{"formula": "TiNbC", "sg": "P3m1, #156", "case": "P3m1 ordering, 25% unlike pairs", "xc": "HISS", "remark": "doubtful: it includes the strain energy of another functional's geometry", "energy relative to the P-3m1 order with 12% unlike pairs [meV/atom]": 12.13}
{"formula": "ordered InP0.5As0.5", "sg": "P-6m2, #187", "xc": "SCAN+rVV10", "remark": "doubtful: it includes the strain energy of another functional's geometry", "energy relative to the P-3m1 order with 12% unlike pairs [meV/atom]": -0.314}